Simulation summary

We ran rev-vdW-DF2//r2SCAN+rVV10 on hexafluorobutadiene adsorbed on a free monolayer of MoS2 (molecularly adsorbed at 0.72 per nm²) (remark: not checked against measurements) and found that its adsorption energy (negative if bound) is -0.37 eV.

When CH3F/a-Al2O3 with 7.2 surface OH groups per nm² (molecularly adsorbed at 0.90 per nm²) is calculated with r2SCAN+rVV10 (remark: not checked against measurements; one small patch, and a learned potential made the glass; the surface is metastable, as it has a lower form), the adsorption energy (negative if bound) is -0.65 eV.

When CH3NCH2 on the Al/Rh-terminated (110) surface of RhAl is calculated with rev-vdW-DF2 (remark: this method missed its lab check), the adsorption energy (negative if bound) is -1.34 eV and the formation energy (against CH4(g), NH3(g) and H2(g)) is 1.77 eV.

When Ru(EtCp)2 adsorbed on Ge(100)-(2×1), with one H on each dimer atom (molecularly adsorbed at 0.78 per nm²) is calculated with ωB97M-V//r2SCAN+rVV10 (remark: not checked against measurements), the adsorption energy (negative if bound) is -0.78 eV.